DFT results

- InGaZnO<sub>4</sub> (amorphous, quench rate = 270 K/ps), O atom (bonded to 3 In and 1 Ga at 1.90 to 2.56 Å), defect-free, quenched sample 2: r2SCAN (remark: such values missed their lab check; a learned potential made the glass) ¹⁷O quadrupolar coupling constant C_Q 3.59 MHz, quadrupolar asymmetry 0.26